First-principles data

With r2SCAN, we obtain for B2 ZnY a density of 5.65 g/cm³, an energy above competing phases of -25 meV/atom, a cohesive energy of 3.19 eV/atom and a states at Fermi level of 0.92 per eV per atom.
With r2SCAN+rVV10, we obtain for Tl3Y2O2 (P4/mmm) a largest atomic moment of 0.43 μB, a magnetisation of 0.00 T, a size of the spin polarisation at Fermi level of 0.0 % and a lead of parallel spins over the best other order of -34 meV per magnetic atom.
With r2SCAN, we obtain for CaLuO4B (P2_1/m) a formation energy of -3.3 eV/atom.
Calculations on Pt3CdO6 (Cmmm) with r2SCAN yield a mean electron effective mass of 2.82 m_e.
Calculations on WO3 (P6mm) with r2SCAN, at 0 K, by one route yield a spontaneous polarisation of 57.0 μC/cm².
With r2SCAN, we obtain for Hg4YCs (P6/mmm) a volume of 32 Å³/atom.
Calculations on CsCl-type PtSc with r2SCAN yield a net magnetic moment of 0.0 μB/atom.
Calculations on B3AsP2 (R3m) with PBE0 yield a calculated least direct gap of 4.20 eV and a density of 3.83 g/cm³.
Calculations on M-fergusonite NbLuO4 (gap: G0W0) with the Bethe-Salpeter equation (on r2SCAN's bands, from G0W0's gap) yield a calculated photon energy of the first bright exciton (counted from G0W0's gap) of 5.21 eV.
With r2SCAN, we obtain for PbSr2K2O5 (C2/m) a formation energy of -2.0 eV/atom.
Calculations on Y3CSb (Cmcm) with r2SCAN yield a volume of 24 Å³/atom.
With PBEsol, we obtain for PbCdPd6 (Fm-3m) a density of 12.46 g/cm³ and a states at Fermi level of 0.90 per eV per atom.
Calculations on RbCdSb (P-6m2) with r2SCAN+rVV10 with independent particles and HSE06's gap yield an electronic permittivity by independent particles of 10.27, a spread of the onset of absorption between polarisations of 1.51 eV, a limiting solar efficiency of a film 500 nm thick of 18.0 % and an absorption coefficient at 589 nm of 10.89 per μm.
Calculations on MgLi2GeO4 (P4_122) with r2SCAN yield a formation energy of -2.3 eV/atom.
Calculations on ScCuCs2I6 (Fm-3m) with r2SCAN+rVV10 yield an energy above competing phases of 64 meV/atom.
With r2SCAN+rVV10, we obtain for Lu7Te (Cmcm) a spin polarisation of the current, negative for the minority spin of 0.0 %, a root-mean-square Fermi velocity of 2.24 10⁵ m/s, a lowest plasma frequency of any direction of 1.27 eV, a resistivity times mean free path of 28.0 10⁻¹⁶ Ω m², a resistivity times mean free path, along the best axis of 13.2 10⁻¹⁶ Ω m² and a resistivity times mean free path, along the worst axis of 64.6 10⁻¹⁶ Ω m².
Calculations on Os2MnAl (Fm-3m) with r2SCAN yield a largest atomic moment of 2.73 μB, a magnetisation of 0.00 T, a size of the spin polarisation at Fermi level of 0.0 % and a lead of parallel spins over the best other order of -42 meV per magnetic atom.
Calculations on orthorhombic TiY2O5 (Pnma) (start: r²SCAN) with GW (G₀W₀@r2SCAN) yield a calculated band gap of 5.8 eV.
With r2SCAN, we obtain for Li3LaSbP (P2/m) a net magnetic moment of 0.0 μB/atom.
Calculations on CuPt2LiH (P4/mmm) with r2SCAN yield a density of 13.78 g/cm³, an energy above competing phases of 41 meV/atom, a cohesive energy of 4.19 eV/atom and a states at Fermi level of 0.29 per eV per atom.
With r2SCAN+rVV10, we obtain for Ba5Se3Cl4 (R-3m) (remark: without LO-TO splitting) a highest zone-center phonon frequency of 191 cm-1.
Calculations on ScLiBr4 (P2/c) with r2SCAN, of the electrons alone yield a refractive index of 1.932 and a birefringence of 0.079.
Calculations on CdBa2O2F2 (I4/mmm) with r2SCAN+rVV10 yield a density of 5.93 g/cm³, an energy above competing phases of 84 meV/atom and a cohesive energy of 4.83 eV/atom.
With r2SCAN, we obtain for Nb5Se2S2 (C2/m) a volume of 18 Å³/atom.
With r2SCAN, we obtain for AlZn (R-3m) a share of sunlight that a flat surface absorbs of 11 %, a plasmonic quality −ε1/ε2 at 633 nm of 2.13, a reflectance at 633 nm of 89 %, a transmittance of daylight through a film 10 nm thick of 9 %, a contrast of the reflectance between polarisations at 633 nm of 3 points and a ratio of the second-greatest to the greatest of the three principal plasma energies of 0.86.
Calculations on Nb3ZrC4 (Pm-3m) with r2SCAN yield a volume of 12 Å³/atom.
With r2SCAN+rVV10, we obtain for KAsS2 (Cc) a volume of 28 Å³/atom.
With r2SCAN+rVV10, we obtain for NiHf5Sb3 (P6_3/mcm) a density of 12.31 g/cm³, an energy above competing phases of -1 meV/atom, a cohesive energy of 5.80 eV/atom and a states at Fermi level of 0.59 per eV per atom.
With r2SCAN, we obtain for Zr6NiTe2 (P-62m) a width of the hyperbolic range of photon energy of 0.00 eV, a chroma C* of 6, a lightness L* of 78, a redness a* of -1, a yellowness b* of 6 and a least plasma energy over polarisations of 1.04 eV.
With HSE06, we obtain for Y2O2Se (P-3m1) a calculated least direct gap of 3.43 eV.
With PBEsol, we obtain for NaNO3 (Cc) a largest longitudinal piezoelectric stress coefficient e of 0.36 C/m², a largest longitudinal piezoelectric strain coefficient d of 12.6 pC/N, a largest longitudinal piezoelectric voltage coefficient g of 232.6 mV m/N, a largest piezoelectric shear coefficient of any cut of 20.8 pC/N and a hydrostatic piezoelectric coefficient of 8.7 pC/N.
With r2SCAN+rVV10, we obtain for rhombohedral CsGeBr3 a lowest optical vibration at Γ of 38 cm⁻¹, a highest vibration at Γ, with the longitudinal shift of 210 cm⁻¹ and a mean frequency of the polar vibrations of 65 cm⁻¹.